Simulation summary

Compound; Space group; Functional; Result; lab value
Na3BeF5; I4/mcm, no. 140; r²SCAN; "electronic permittivity 1.85; lowest optical vibration 22 cm⁻¹; highest vibration at Γ, with the longitudinal shift 963 cm⁻¹"; -
LiCaAsO4; P31c; r²SCAN; "electronic permittivity 2.88; lowest optical vibration at Γ 61 cm⁻¹; highest vibration at Γ, with the longitudinal shift 919 cm⁻¹; mean frequency of the polar vibrations 115 cm⁻¹"; -
Hf2TiNb3O9N3; P21, no. 4; HSE06; "electronic permittivity 6.25; lowest optical vibration at Γ 55 cm⁻¹; highest vibration at Γ, with the longitudinal shift 829 cm⁻¹"; -
ScNb3O6; P6322, no. 182; r²SCANh; "electronic permittivity 8.87; lowest optical vibration at Γ 86 cm⁻¹; highest vibration at Γ, with the longitudinal shift 737 cm⁻¹"; -
Bi17W3O33; P1; HSE06, on the structure from r²SCAN+U; electronic permittivity 5.85; -
Li3La5Ti6Nb2O26; P2; r²SCAN; "electronic permittivity 5.02; lowest optical vibration at Γ -35 cm⁻¹; highest vibration at Γ, with the longitudinal shift 917 cm⁻¹"; -
HgZnSi2As3P; P1; r²SCANh; "electronic permittivity 11.27; lowest optical vibration at Γ 55 cm⁻¹; highest vibration at Γ, with the longitudinal shift 478 cm⁻¹"; -
InTaO2F4; P21/c, no. 14; HSE06; "electronic permittivity 2.97; lowest optical vibration at Γ -143 cm⁻¹; highest vibration at Γ, with the longitudinal shift 991 cm⁻¹"; -
CdVO3; Pnma, no. 62; HSE06, on the structure from r²SCAN+U; electronic permittivity 4.03; -
Cu2MnTi2O8; C2/m, no. 12; HSE06, on the structure from r²SCAN+U; electronic permittivity 5.31; -
BaZnO2; P3121; r²SCAN; "electronic permittivity 3.87; lowest optical vibration at Γ 76 cm⁻¹; highest vibration at Γ, with the longitudinal shift 629 cm⁻¹; mean frequency of the polar vibrations 179 cm⁻¹"; -
aluminum perrhenate (AlRe3O12); R3c, no. 161; r²SCANh; "electronic permittivity 2.62; lowest optical vibration at Γ 26 cm⁻¹; highest vibration at Γ, with the longitudinal shift 1079 cm⁻¹"; -
NaAu3Ga4S8; P2, no. 3; r²SCANh; "electronic permittivity 5.75; lowest optical vibration at Γ 24 cm⁻¹; highest vibration at Γ, with the longitudinal shift 403 cm⁻¹"; -
monoclinic tridymite (SiO2); Cc; r²SCAN; "electronic permittivity 2.16; lowest optical vibration at Γ 24 cm⁻¹; highest vibration at Γ, with the longitudinal shift 1275 cm⁻¹; mean frequency of the polar vibrations 543 cm⁻¹"; SiO2 (phase not stated): electronic permittivity = 2.3 (square of refractive index)
LiAl(CN2)2; Pbcn, no. 60; B3LYP; "electronic permittivity 3.36; lowest optical vibration at Γ 96 cm⁻¹; highest vibration at Γ, with the longitudinal shift 2318 cm⁻¹"; -
cubic strontium hafnate; Pm-3m, no. 221; PBE0; "electronic permittivity 3.85; lowest optical vibration at Γ -34 cm⁻¹; highest vibration at Γ, with the longitudinal shift 763 cm⁻¹"; -
MgFeP2O7; P-1, no. 2; HSE06, on the structure from r²SCAN+U; electronic permittivity 2.78; -
Li2Ti5Mo3O20; Pnc2, no. 30; r²SCANh; "electronic permittivity 5.89; lowest optical vibration at Γ -189 cm⁻¹; highest vibration at Γ, with the longitudinal shift 947 cm⁻¹"; -
GaAlF6; R-3, no. 148; r²SCAN; "electronic permittivity 2.07; lowest optical vibration at Γ 138 cm⁻¹; highest vibration at Γ, with the longitudinal shift 750 cm⁻¹"; -
BeCN2; I-4m2, no. 119; r²SCANh; "electronic permittivity 3.41; lowest optical vibration at Γ 371 cm⁻¹; highest vibration at Γ, with the longitudinal shift 2338 cm⁻¹"; -
SrMgBeAl2N4; P2/m; HSE06; "electronic permittivity 4.69; lowest optical vibration at Γ 84 cm⁻¹; highest vibration at Γ, with the longitudinal shift 905 cm⁻¹"; -
RaLaGaTiO6; R3, no. 146; r²SCANh; "electronic permittivity 4.86; lowest optical vibration at Γ -27 cm⁻¹; highest vibration at Γ, with the longitudinal shift 742 cm⁻¹"; -
Nd2Zr3O9; P-1, no. 2; r²SCAN; "electronic permittivity 4.56; lowest optical vibration at Γ 39 cm⁻¹; highest vibration at Γ, with the longitudinal shift 774 cm⁻¹; mean frequency of the polar vibrations 100 cm⁻¹"; -
InSb2S4Cl; C2/m, no. 12; r²SCAN; electronic permittivity 5.50; -
pyrochlore silver antimonate; -; r²SCAN; "electronic permittivity 4.26; lowest optical vibration at Γ -39 cm⁻¹; highest vibration at Γ, with the longitudinal shift 818 cm⁻¹"; -
LiBTe2; I-42d, no. 122; HSE06; "electronic permittivity 6.97; lowest optical vibration at Γ 64 cm⁻¹; highest vibration at Γ, with the longitudinal shift 574 cm⁻¹"; -
CsReO4; I41/a; PBE0; "electronic permittivity 2.41; lowest optical vibration at Γ 34 cm⁻¹; highest vibration at Γ, with the longitudinal shift 1031 cm⁻¹"; -
vaterite lutetium borate; C2/c, no. 15; PBE0; "electronic permittivity 3.24; lowest optical vibration at Γ 79 cm⁻¹; highest vibration at Γ, with the longitudinal shift 1240 cm⁻¹"; -
Li2Ti3Pd2AuInAl2; Imm2, no. 44; B3LYP; "electronic permittivity 23.39; lowest optical vibration at Γ 89 cm⁻¹; highest vibration at Γ, with the longitudinal shift 427 cm⁻¹"; -
CdTi2O5; Cmcm, no. 63; r²SCAN; "electronic permittivity 5.59; lowest optical vibration at Γ 88 cm⁻¹; highest vibration at Γ, with the longitudinal shift 839 cm⁻¹; mean frequency of the polar vibrations 201 cm⁻¹; least principal static permittivity 25.4"; -
Na6Cu3Ti2GeO12; P-1, no. 2; HSE06, on the structure from r²SCAN+U; electronic permittivity 3.87; -
M'-yttrium tantalate; P2/c, no. 13; r²SCANh; "electronic permittivity 4.13; lowest optical vibration at Γ 122 cm⁻¹; highest vibration at Γ, with the longitudinal shift 845 cm⁻¹"; -